Computed values

| Compound | Case | Functional | Remark | Soft phonon frequency for polarization along a [1/cm] | Soft TO mode frequency for E ∥ b [1/cm] | c-axis soft-mode frequency [1/cm] | Soft-mode share of the a-axis lattice permittivity | Fraction of the b-axis ionic permittivity due to the soft mode | Δε_soft/ε_ion along c |
|---|---|---|---|---|---|---|---|---|---|
| anatase TiO2 with 1 N for O and 1 interstitial H in 8 formula units | lowest arrangement found, stress-free, space group Cm, the ideal anatase cell's axes a ≤ b | r²SCAN+rVV10 | this method missed its lab check | 209 | 199 | 334 | 0.13 | 0.12 | 0.80 |
| rutile-phase TiO2 containing 1 Al and 1 Ta in place of Ti atoms per 8 formula units | (110) film commensurately strained to a RuO2 substrate, minimum-energy configuration among those examined, Cm symmetry, ideal rutile axes ordered a ≤ b | GGA-PBEsol | the same calculation in r2SCAN+rVV10 missed its lab check; for one orientation of the dopants; the cell is polar, so this may be a frozen ferroelectric's response; r2SCAN+rVV10 missed a lab check of how strain shifts anatase's soft mode; undoped rutile TiO2 comes out much too soft | 91 | 91 | 81 | 0.19 | 0.19 | 0.14 |
| rutile-phase TiO2 containing 1 Zn in place of Ti and 1 vacant O site per 16 formula units | most stable configuration found, cell and ions fully relaxed, Cm symmetry, ideal rutile axes (a ≤ b) | LDA | the same calculation in r2SCAN+rVV10 missed its lab check; the cell is polar, so this may be a frozen ferroelectric's response; undoped rutile TiO2 comes out much too soft | 68 | 68 | 63 | 0.25 | 0.25 | 0.43 |
| perovskite CdZrO3 | stress-free, space group R3c, pseudocubic axes a ≤ b ≤ c | GGA-PBEsol | the same calculation in r2SCAN+rVV10 missed its lab check | 185 | 185 | 184 | 0.12 | 0.12 | 0.15 |
| anatase TiO2 with 1 Ga for Ti and 1 Cl for O in 16 formula units | lowest arrangement found, stress-free, space group P1, the ideal anatase cell's axes a ≤ b | r²SCAN+rVV10 | this method missed its lab check; the cell is polar, so this may be a frozen ferroelectric's response | 254 | 242 | 324 | 0.21 | 0.47 | 0.35 |
| perovskite SrHfO3 with 1 V_Hf + 2 V_O per 8 f.u. | zero-stress geometry in P1, lowest-energy atomic arrangement found, axes chosen so that a_pc ≤ b_pc ≤ c_pc | r²SCAN+rVV10 | this method missed its lab check | 279 | 214 | 212 | 0.06 | 0.09 | 0.11 |
| SrHfO3 perovskite | stress-free Pnma crystal, a ≤ b ≤ c along the pseudocubic cell edges | LDA | the same calculation in r2SCAN+rVV10 missed its lab check | 129 | 190 | 190 | 0.24 | 0.20 | 0.20 |
| TiO2 in the anatase structure with Ti-site substitution of 1 Ge per 16 f.u. | SG P-4m2, σ_ij = 0, ideal anatase axes, a ≤ b | GGA-PBEsol | the same calculation in r2SCAN+rVV10 missed its lab check | 228 | 228 | 325 | 0.13 | 0.13 | 0.23 |
| TiO2:Sc,Cl (rutile, 1 Sc_Ti + 1 Cl_O in 8 f.u.) | most stable configuration found, cell and ions fully relaxed, Cm symmetry, ideal rutile axes (a ≤ b) | GGA-PBEsol | the same calculation in r2SCAN+rVV10 missed its lab check; the cell is polar, so this may be a frozen ferroelectric's response; undoped rutile TiO2 comes out much too soft | 67 | 67 | 137 | 0.27 | 0.21 | 0.23 |
| RP-phase Sr2TiO4 with 4 Ca_Sr per 4 f.u. | lowest arrangement found, stress-free, space group P-421m, the ideal Ruddlesden-Popper cell's axes a ≤ b | LDA | the same calculation in r2SCAN+rVV10 missed its lab check | 169 | 169 | 190 | 0.60 | 0.60 | 0.12 |
| SrTiO3 perovskite (2 La_Sr + 1 Sr vacancy per 8 f.u.) | minimum-energy configuration among those sampled, fully optimized, P-4m2 symmetry, a ≤ b ≤ c in pseudocubic notation | GGA-PBEsol | the same calculation in r2SCAN+rVV10 missed its lab check; omits the quantum motion that keeps real SrTiO3 non-polar | 32 | 32 | 39 | 0.47 | 0.47 | 0.70 |
| anatase TiO2 with 1 Zr for Ti in 8 formula units | stress-free, space group P-42m, the ideal anatase cell's axes a ≤ b | LDA | the same calculation in r2SCAN+rVV10 missed its lab check | 109 | 109 | 309 | 0.18 | 0.18 | 0.42 |